Calculations on Ta-doped 2H-MoS2 monolayer (free-standing) with Ta replacing Mo and a neighbouring adsorbed H atom with dielectric-dependent range-separated hybrid r2SCAN yield a preferred charge state when the Fermi level lies at the middle of the band gap of 0.00 e, a largest stable q (signed) of 1 e and a q_min (stable charge states) of -1 e. With r2SCAN+rVV10, we obtain for Au on Pt's site beside a vacancy of Se in free-standing monolayer 1T-PtSe2 a preferred charge state when the Fermi level lies at the middle of the band gap of 0.00 e. Calculations on an in-plane Te divacancy in free-standing monolayer GaTe with r2SCAN+rVV10 yield a preferred charge state when the Fermi level lies at the middle of the band gap of 0.00 e. Calculations on Pt substituting for Pd in freestanding pentagonal-structured monolayer PdS2 with r2SCAN+rVV10 yield a preferred charge state when the Fermi level lies at the middle of the band gap of 0.00 e. With DFT-HSE06, we obtain for a complex of substitutional O_B and a neighboring H adatom in an isolated h-BN monolayer a preferred charge state when the Fermi level lies at the middle of the band gap of 0.00 e, a largest stable q (signed) of 0.00 e and a q_min (stable charge states) of -1 e. With DFT-HSE06, we obtain for SH-for-Se substitution in a suspended 2H-MoSe2 monolayer a preferred charge state when the Fermi level lies at the middle of the band gap of 1 e, a largest stable q (signed) of 1 e and a q_min (stable charge states) of 0.00 e. With r2SCAN+rVV10, we obtain for Re on W's site beside an adatom of H in free-standing monolayer 2H-WSe2 a preferred charge state when the Fermi level lies at the middle of the band gap of 0.00 e. Calculations on interstitial titanium within the layer of free-standing single-layer 1T-HfS2 with dielectric-dependent range-separated hybrid r2SCAN (remark: a further charge may be stable) yield a preferred charge state when the Fermi level lies at the middle of the band gap of 2 e, a largest stable q (signed) of 2 e and a q_min (stable charge states) of 0.00 e. With r2SCAN+rVV10, we obtain for Te_Se in free-standing monolayer 1T-SnSe2 a preferred charge state when the Fermi level lies at the middle of the band gap of 0.00 e. With DFT-HSE06, we obtain for B interstitial impurity inside a free-standing trigonal-prismatic (2H) MoTe2 monolayer a preferred charge state when the Fermi level lies at the middle of the band gap of 0.00 e, a largest stable q (signed) of 1 e and a q_min (stable charge states) of -1 e. With rev-vdW-DF2, we obtain for atomic oxygen adsorbed on suspended monolayer 2H-WS2 subjected to 4% equibiaxial tension a preferred charge state when the Fermi level lies at the middle of the band gap of 0.00 e. With rev-vdW-DF2, we obtain for In adsorbed on free-standing single-layer InSe a preferred charge state when the Fermi level lies at the middle of the band gap of 1 e. Calculations on two adjacent S vacancies on the same face of suspended single-layer 1T-ZrS2 with r2SCAN+rVV10 (remark: a further charge may be stable) yield a preferred charge state when the Fermi level lies at the middle of the band gap of 2 e. With r2SCAN+rVV10, we obtain for Se_ads on the S surface of free-standing monolayer 2H-WSSe (Janus) a preferred charge state when the Fermi level lies at the middle of the band gap of 0.00 e. Calculations on Ge on S's site in free-standing monolayer GeS (puckered) with rev-vdW-DF2 yield a preferred charge state when the Fermi level lies at the middle of the band gap of 0.00 e. Calculations on freestanding 1T-SnS2 monolayer with one H adatom with r2SCAN+rVV10 yield a preferred charge state when the Fermi level lies at the middle of the band gap of 1 e. Calculations on O2 occupying one S site in an unsupported 1T-phase PtS2 monolayer with rev-vdW-DF2 yield a preferred charge state when the Fermi level lies at the middle of the band gap of 0.00 e. Calculations on O adsorbed on free-standing single-layer WSi2N4 with DFT-HSE06 yield a preferred charge state when the Fermi level lies at the middle of the band gap of -1 e, a largest stable q (signed) of 0.00 e and a q_min (stable charge states) of -2 e. With rev-vdW-DF2, we obtain for a single Ti atom adsorbed on suspended single-layer black phosphorus a preferred charge state when the Fermi level lies at the middle of the band gap of 0.00 e. Calculations on a vacancy of Se in free-standing monolayer PdSe2 (pentagonal) with dielectric-dependent range-separated hybrid r2SCAN (remark: a charge is only barely stable) yield a preferred charge state when the Fermi level lies at the middle of the band gap of 0.00 e, a largest stable q (signed) of 1 e and a q_min (stable charge states) of -2 e. Calculations on Si_Ga in free-standing monolayer GaS with dielectric-dependent range-separated hybrid r2SCAN yield a preferred charge state when the Fermi level lies at the middle of the band gap of 1 e, a largest stable q (signed) of 1 e and a q_min (stable charge states) of -1 e. Calculations on Zn_Sn in free-standing monolayer SnO with rev-vdW-DF2 (remark: a further charge may be stable) yield a preferred charge state when the Fermi level lies at the middle of the band gap of 0.00 e. Calculations on Re on Mo's site in free-standing monolayer MoSSe (Janus 2H) with rev-vdW-DF2 yield a preferred charge state when the Fermi level lies at the middle of the band gap of 1 e. Calculations on In_Si in free-standing monolayer MoSi2N4 with DFT-HSE06 yield a preferred charge state when the Fermi level lies at the middle of the band gap of -1 e, a largest stable q (signed) of 0.00 e and a q_min (stable charge states) of -1 e.